First-principles data

compound; system; method; remark; binding energy of the Ir 4f7/2 photoemission line (zero at the Fermi level, calibrated using one measured line) [eV]; Ir 4f7/2 CLS relative to the substrate component [eV]; initial-state term of ΔE_B(Ir 4f7/2) relative to the substrate line [eV]; screening component of the substrate-referenced iridium 4f7/2 binding-energy shift [eV]
clean (111) surface of iridium; "surface Ir atom (bonded to H and 9 Ir; level with the adsorbate-free surface's top heavy atom; one of 2 alike) beside reacted SiH(NMe2)3 (split into C6H18N3Si (on Ir) and H (on Ir)), surface coverage 0.98 nm⁻²"; r2SCAN ΔSCF on r2SCAN+rVV10 geometries; "its lab check passed, but had no case like this; other products may be lower"; 60.32; -0.48; -0.49; 0.01